First-principles data

| crystal | space group | method | result |
|---|---|---|---|
| tetragonal ZrMnO4 | #109 | r2SCAN | lead of the best altermagnetic order over the best other -7.5 meV per magnetic atom |
| tetragonal TaMnBa2O6 | #131 | r2SCAN | lead of the best altermagnetic order over the best other -78.4 meV per magnetic atom |
| monoclinic CrYSbO6 | #9 | r2SCAN+U | lead of the best altermagnetic order over the best other -2.2 meV per magnetic atom |
| orthorhombic Gd2Si2O7 (gadolinium pyrosilicate) | #62 | r2SCAN | lead of the best altermagnetic order over the best other -0.2 meV per magnetic atom |
| tetragonal CrO (chromium(II) oxide) | #131 | r2SCAN+U | lead of the best altermagnetic order over the best other -225.9 meV per magnetic atom |
| Fe4Al5 | P4/m | r2SCAN | lead of the best altermagnetic order over the best other -8.3 meV per magnetic atom |
| monoclinic Fe12V5O30P | #5 | r2SCAN+U | lead of the best altermagnetic order over the best other 8.7 meV per magnetic atom; mean altermagnetic splitting 0.145 eV; largest altermagnetic splitting 0.42 eV |
| monoclinic FeMnY2O6 | #14 | r2SCAN | lead of the best altermagnetic order over the best other -6.6 meV per magnetic atom |
| tetragonal Mn4SiO10 | #136 | r2SCAN+U | lead of the best altermagnetic order over the best other -6.2 meV per magnetic atom |
| monoclinic CuMoO4 (copper molybdate) | #4 | r2SCAN+U | lead of the best altermagnetic order over the best other -2.0 meV per magnetic atom |
| monoclinic MnSrN2 | #4 | r2SCAN | lead of the best altermagnetic order over the best other -200.1 meV per magnetic atom |
| tetragonal MoFe2O6 | #136 | r2SCAN+U | lead of the best altermagnetic order over the best other -15.6 meV per magnetic atom |
| monoclinic MnLaSiO5 | #15 | r2SCAN | lead of the best altermagnetic order over the best other -2.6 meV per magnetic atom |
| LiMnMoO4F | Cc | r2SCAN | lead of the best altermagnetic order over the best other -2.7 meV per magnetic atom |
| orthorhombic ScCu3O6 | #65 | r2SCAN+U | lead of the best altermagnetic order over the best other -11.6 meV per magnetic atom |
| Sr3BiMn2Ti2O12 | Cc | r2SCAN | lead of the best altermagnetic order over the best other -62.4 meV per magnetic atom |